Calculated properties

At the PBE level, hexagonal Cs2Zn2Cl3Br3 (P-6m2, hexagonal) (biaxially strained by -1.2% in the (10-10) plane) shows a volume per atom of 31.4 Å³ per atom.